{"formula": "amorphous InGaZnO4 (cooled at 270 K/ps)", "case": "O atom (bonded to 2 Ga and 1 Zn; 2.80 Å from the defect) at an O vacancy holding one H (charge -1; as H on metal; the missing O was bonded to 2 In and 2 Zn; nearest metals Zn at 1.7 Å, Zn at 1.9 Å, In at 2.7 Å, In at 2.7 Å and Ga at 3.2 Å)", "xc": "DFT-r2SCAN", "remark": "not checked against measurements; a learned potential made the glass; metals trap two of the electrons, and in HSE06 such forms are almost never as stable as charge +1; includes a lasting rearrangement of the glass; without the cell's charged background, about 0.2 eV higher per unit of positive charge; with the core hole its sign may differ", "initial-state O 1s binding energy relative to the average for oxygen in the defect-free film [eV]": -0.34, "initial-state O 1s core-level binding energy shift relative to the same atom in the defect-free structure [eV]": 0.24}